When the reaction C2H3O2* + N2H4 → AcOH + NHNH2* at a full inhibitor layer of acetic acid (bound by AcOH + OH* → C2H3O2* + H2O; 0.7 per nm²) on methylated amorphous SiO2 (a model of SiOCH), with 2.8 Si-CH3 and 1.4 OH per nm² (1.45 nm² cell, gas at 10 Pa) is calculated with transition-state theory on ωB97M-V//r2SCAN+rVV10 (remark: r2SCAN+rVV10 missed its lab check on layers' densities and losses; a higher saddle may lie on the way; one patch of a glass that a learned potential made; the slab may have a lower form), the log10 of the net rate per site in s⁻¹ at 150 °C, ignoring competing reactions is -4.9, the log10 of the net rate per site in s⁻¹ at 250 °C, ignoring competing reactions is -4.0, the log10 of the net rate per site in s⁻¹ at 350 °C, ignoring competing reactions is -3.4 and the log10 of the net rate per site in s⁻¹ at 450 °C, ignoring competing reactions is -2.9.